Zn2VAsO7 in C2/m (C2/m order with 0% unlike pairs) was studied in PBE0 (remark: doubtful: it includes the strain energy of another functional's geometry), where its energy relative to the Cm ordering equals 11.62 meV atom⁻¹.
GST in #2 (ordering with P1̄ symmetry, 50% of pairs unlike) was studied in DFT (PBE) (remark: doubtful: it includes the strain energy of another functional's geometry), where its energy relative to the Cm ordering equals -3.793 meV atom⁻¹.
ordered Sc₀.₅In₀.₅N in #141 was studied in PET-MAD-S 1.6+D3(BJ) (machine-learned potential), where its energy relative to the Cm ordering equals 1.834 meV atom⁻¹.
Within DFT (PBEsol), Sc₂GeSiO₇ in #12 (ordering with C2/m symmetry, 100% of pairs unlike) is found to have an energy relative to the Cm ordering of 0.756 meV atom⁻¹.